Formula, Case, Theory, Remark, Weakest principal silicon-29 hyperfine coupling [MHz], Middle principal silicon-29 HFC value by magnitude [MHz], Largest-magnitude principal component of A(²⁹Si) [MHz]
Si-I, "Mn interstitial, charge +1, spin 2, about C3v symmetry, nucleus: Si with 4 Si at 2.35 to 2.36 Å, 4.53 Å from the atom with the most spin, mean of 6 alike", DFT-HSE06, the isotropic part lacks core polarization, -1.97, -2.07, -2.89